| Compound | Symmetry | Case | experiment | Functional | Remark | Result |
|---|---|---|---|---|---|---|
| lead(II,IV) oxide (Pb3O4) | Pbam | under uniaxial strain of +1% in the [100] direction, other dimensions fixed | - | SOGGA11 | - | hole mass (harmonic mean over directions) 0.844 m_e |
| Ag3PSe4 | Pmn21 | (100) plane strained biaxially by +0.8% | - | r2SCAN meta-GGA | - | hole mass (harmonic mean over directions) 0.957 m_e; energy relative to the unstrained cell 0.657 meV/atom; mean in-plane stress, positive in tension 0.572 GPa |
| SrIn2S4 | I422 | - | - | DFT (PBEsol) | - | hole mass (harmonic mean over directions) 0.850 m_e; shear modulus (Hill average) 19.82 GPa; Young's modulus (Hill average) 50.07 GPa; elastic constant C11 56.09 GPa; elastic constant C12 19.96 GPa |
| orpiment (arsenic(III) sulfide) | - | under uniaxial strain of -3.6% in the [001] direction, other dimensions fixed | - | r2SCAN+D3(BJ) | - | hole mass (harmonic mean over directions) 1.163 m_e; energy relative to the unstrained cell 10.48 meV/atom; uniaxial stress, positive in tension -3.969 GPa |
| sodium zinc arsenate (NaZnAsO4) | I-4 | - | - | DFT-LDA | doubtful | hole mass (harmonic mean over directions) 3.015 m_e |
| Hf2FePdP2 | P-4m2 | - | - | DFT (PBEsol) | - | hole mass (harmonic mean over directions) 0.847 m_e; shear modulus (Hill average) 65.45 GPa; Young's modulus (Hill average) 174.3 GPa; elastic constant C11 272.2 GPa; elastic constant C12 122.6 GPa |
| chalcopyrite cadmium silicon phosphide | - | - | hole mass = 0.7 m_e (chalcopyrite) | WC | - | hole mass (harmonic mean over directions) 0.272 m_e |
| neon (Ne) | Fm-3m | at a pressure of 4 GPa | - | rVV10 | doubtful | hole mass (harmonic mean over directions) 3.444 m_e |
| alpha-copper gallium oxide | - | shear strain of +2.25% between the [1-100] and [0001] directions | - | HSE06 hybrid DFT | doubtful | hole mass (harmonic mean over directions) 2.346 m_e |
| Zr3Pt4P4 | I-42m | - | - | DFT (PBEsol) | - | hole mass (harmonic mean over directions) 0.286 m_e; shear modulus (Hill average) 39.43 GPa; Young's modulus (Hill average) 107.6 GPa; elastic constant C11 169.2 GPa; elastic constant C12 117.6 GPa |
| LiHg2GaTe4 | I-42m | - | - | DFT (PBEsol) | - | hole mass (harmonic mean over directions) 0.135 m_e |
| Al2PAs | P-4m2 | - | - | DFT (PBEsol) | - | hole mass (harmonic mean over directions) 0.299 m_e |
| KAg2PCl6 | R3 | - | - | TASK | doubtful | hole mass (harmonic mean over directions) 2.651 m_e |
| Rb2NaNF6 | Fm-3m | - | - | HSE06 hybrid DFT | doubtful | hole mass (harmonic mean over directions) 6.298 m_e |
| CaSrSTe | R3m | - | - | r2SCAN meta-GGA | - | hole mass (harmonic mean over directions) 0.450 m_e; shear modulus (Hill average) 29.50 GPa; Young's modulus (Hill average) 72.68 GPa; elastic constant C11 80.65 GPa; elastic constant C12 24.91 GPa |
| C4H5IN2O | P-1 | at a pressure of 2 GPa | - | rVV10 | - | hole mass (harmonic mean over directions) 2.329 m_e |